Calculated properties

* tantalum nitride in P-6m2, Si dissolved, chemical potentials bounded by the elemental phases or spontaneous vacancy formation, competing compounds not considered: PBEsol on r2SCAN geometries (remark: the same calculation in r2SCAN missed its lab check; this route is in doubt) activation energy for Ta-vacancy-mediated diffusion at equilibrium under Ta-rich conditions, referenced to the most stable site 6.80 eV, equilibrium activation energy for diffusion by the Ta vacancy mechanism, relative to its most stable site (N-rich limit) 3.77 eV
* Ta4N3 in I4/mmm, Mo dissolved, ordered alloy, rich limits from the elemental phases or the onset of spontaneous vacancy formation, competing phases neglected: PBEsol on r2SCAN geometries (remark: the same calculation in r2SCAN missed its lab check) activation energy for Ta-vacancy-mediated diffusion at equilibrium under Ta-rich conditions, referenced to the most stable site 5.63 eV, equilibrium activation energy for diffusion by the Ta vacancy mechanism, relative to its most stable site (N-rich limit) 4.62 eV
* tantalum disilicide in P6222, Au dissolved, chemical potentials bounded by the elemental phases or spontaneous vacancy formation, competing compounds not considered: r2SCAN (remark: this method missed its lab check; this route is in doubt) activation energy for Ta-vacancy-mediated diffusion at equilibrium under Ta-rich conditions, referenced to the most stable site 11.80 eV, equilibrium activation energy for diffusion by the Ta vacancy mechanism, relative to its most stable site (Si-rich limit) 8.35 eV
* ditantalum nitride in P-31m, Si dissolved, chemical potentials bounded by the elemental phases or spontaneous vacancy formation, competing compounds not considered: RPBE on r2SCAN geometries (remark: the same calculation in r2SCAN missed its lab check) activation energy for Ta-vacancy-mediated diffusion at equilibrium under Ta-rich conditions, referenced to the most stable site 5.31 eV, equilibrium activation energy for diffusion by the Ta vacancy mechanism, relative to its most stable site (N-rich limit) 3.38 eV
* tantalum carbide in Fm-3m, Li dissolved, chemical potentials bounded by the elemental phases or spontaneous vacancy formation, competing compounds not considered: r2SCAN (remark: this method missed its lab check; may not be converged with the cell's size; this route is in doubt) activation energy for Ta-vacancy-mediated diffusion at equilibrium under Ta-rich conditions, referenced to the most stable site 7.51 eV, equilibrium activation energy for diffusion by the Ta vacancy mechanism, relative to its most stable site (C-rich limit) 6.88 eV